First-principles data

| crystal | symmetry | system | method | remark | result |
|---|---|---|---|---|---|
| hexagonal Zr2CoGa3 | P63/mmc | - | HSE | - | near-Fermi-level density of states (DOS, window half-width ≈ 0.4 eV) 0.668 states/eV per atom |
| Ba5Mg4Ga | - | (110) film, slab thickness ca. 9 Å, Miller indices {110} in the underlying cubic lattice, Ge substitution at the outermost Ga positions | HSE | - | computed band gap 0.00 eV |
| rhombohedral LuScO2 | R-3m | (11-20) facet, slab thickness = 8.6 Å | r²SCAN | - | mean nearest-neighbour (NN) spacing 2.052 Å; geometric slab thickness excluding atomic radii 6.798 Å; minimum atomic pair distance r_min 1.977 Å |
| triclinic Hf5Ti2C7 | P-1 | B atom occupying a C lattice site (B_C) (site 2 of 4), substitution level 1/14 | r²SCAN | - | substitution energy E_sub 1.51 eV |
| orthorhombic Ti3Ta2NbRu6 | Fmm2 | - | r²SCAN | - | a-axis length 6.219 Å; b lattice parameter 6.220 Å; unit cell dimension c 18.72 Å |
| IrSe2 | Pnma | In substituting for Ir (site 2 of 2), 1 in 16 | GGA-PBEsol | doubtful: the average over energy may be far from the value at the Fermi level itself, and can even change the other way | near-Fermi-level density of states (DOS, window half-width ≈ 0.4 eV) 0.190 states/eV per atom |
| cubic MgYNi4 | F-43m | neutral vacant Mg site (Va_Mg), 24-atom supercell, elemental reference states | GGA-PBEsol | - | E_form 1.56 eV |
| monoclinic Cu2HfS2Se | C2/m | - | MACE-MPA-0 (machine-learned potential) | - | wavenumber of the lowest-lying optical phonon at the Brillouin zone centre (negative if imaginary) 46.52 cm-1 |
| NiHfAs2 | - | (001) film, about 13 Å thick (on the ordered crystal's own axes), with Bi for the outermost As | HSE | - | computed band gap 0.00 eV |
| Zr2CrN3 | Immm | (001) surface, 9.3 Å film | GGA-PBEsol | - | work function 3.15 eV |
| tetragonal CaCo4As2 | P42/mnm | (100) facet, slab thickness = 14.4 Å | HSE | - | near-Fermi-level density of states (DOS, window half-width ≈ 0.2 eV) 0.115 states/eV per atom; spin polarization around the Fermi energy 28.36 % |
| trigonal GaAlAs2 | P3m1 | - | r²SCAN | - | computed largest gap near EF 1.291 eV; computed E_LUMO − E_HOMO 1.291 eV |